At the r²SCAN level, VZrHf₂N₄ (Pmmm) shows a density of 10.22 g/cm³, a mean distance to the nearest neighbour of 2.219 Å, a lattice constant a of 3.194 Å, a lattice constant b of 4.486 Å, a lattice constant c of 6.293 Å and a mean distance from the V site to its 6 nearest neighbours of 2.221 Å.
At the r²SCAN level, W₈SiC₃ (R3̄m) shows a density of 15.88 g/cm³, a mean distance to the nearest neighbour of 2.175 Å, a lattice constant a of 6.063 Å, a lattice constant c of 15.12 Å and a mean distance from the W site to its first shell of neighbours of 2.164 Å.
In experiments on TiO2 (rutile, P42/mnm), the density is 4260 kg/m³ (298 K). According to r²SCAN, TiO₂ (titanium(IV) oxide) (P6₃/mmc) has a density of 1.816 g/cm³, a mean distance to the nearest neighbour of 1.810 Å, a lattice constant a of 5.915 Å, a lattice constant c of 9.643 Å and a mean distance from the Ti site to its 4 nearest neighbours of 1.810 Å.
According to GGA-PBEsol, Hf₃O (R32) has a density of 13.76 g/cm³ and a lattice constant a of 5.510 Å.
According to GGA-PBEsol, Cu3InSn3Bi (Pmm2) has a density of 8.223 g/cm³, a mean distance to the nearest neighbour of 2.677 Å, a lattice constant a of 4.455 Å, a lattice constant b of 8.238 Å, a lattice constant c of 4.790 Å and a mean distance from the Cu site to its 6 nearest neighbours of 2.652 Å.
At the rVV10 level, C₆H₈Ga₂O₄ (P1̄) shows a density of 2.361 g/cm³, a mean distance to the nearest neighbour of 1.164 Å, a lattice constant a of 5.022 Å, a lattice constant b of 5.077 Å, a lattice constant c of 8.367 Å and a mean distance from the Ga site to its 3 nearest neighbours of 1.922 Å.
According to r²SCAN, GaKCs₂F₆ (Fm3̄m) has a density of 4.484 g/cm³, a mean distance to the nearest neighbour of 2.235 Å and a mean distance from the Ga site to its 6 nearest neighbours of 1.913 Å.
According to GGA-PBEsol, NiZrMg (P6̄2m) has a density of 5.723 g/cm³, a mean distance to the nearest neighbour of 2.628 Å, a lattice constant a of 7.118 Å, a lattice constant c of 3.456 Å and a mean distance from the Ni site to its first shell of neighbours of 2.679 Å.